compound & space group & method & average interband dielectric loss factor ε″ over the 800–2500 nm band \\
\hline
Ga$_{2}$Ru$_{3}$Mo & P4/mmm, no. 123 & r²SCAN & 19 \\